First-principles data

r2SCAN+rVV10 run on Nb2Se3S (P3m1) finished: interband ε2 at 0.5 eV = 0.40, interband ε2 at 0.75 eV = 0.83, interband ε2 at 1 eV = 4.6, interband ε2 at 1.25 eV = 6.0, interband ε2 at 1.5 eV = 6.6, interband ε2 at 2 eV = 5.5
r2SCAN+rVV10 run on CuBiLa2Se5 (Cmc2_1) finished: Cu 3d orbital occupancy per atom = 9.7, mean energy of the filled copper 3d states measured from the valence band edge = -1.95 eV, Se 4p orbital occupancy per atom = 4.6, mean energy of the filled selenium 4p states measured from the valence band edge = -3.00 eV
r²SCAN run on NbLi2O2N (C2/c) finished: electron effective mass m* = 0.43 m₀
r²SCAN run on Y2MgIr3Ge4 (P-4m2) finished: real part of the dielectric function at 633 nm = -4.0, ε2 at 633 nm = 12